Simulation summary

formula & system & method & remark & ΔE$_B$(Si 2p) relative to the same atom in the defect-free system [eV] \\
\hline
SiO$_2$ film on the Si(111) substrate & Si atom (bonded to 4 O at 1.59 to 1.65 Å; 4.0 Å from the defect's centre; 2.2 Å into the amorphous SiO2 from the interface) at an O dangling bond (backed by one Si) (charge +1; 4.2 Å into the amorphous SiO2 from the interface) in a stack & r²SCAN ΔSCF on HSE06 geometries & atoms' shifts narrowly missed their lab check; one small model of the interface; atoms move off their sites; the defect has rebonded away from its first site; a final state kept from drawing electrons into an empty level; the frozen core made Si's shifts 12% too large in test molecules; not converged with the cell's size & 0.40 \\